Simulation summary

crystal & symmetry & case & method & valence band maximum below the vacuum level [eV] \\
\hline
CdZnSe2 & Cm & (010) surface, 8.3 Å film & DFT (PBEsol) & 5.80 \\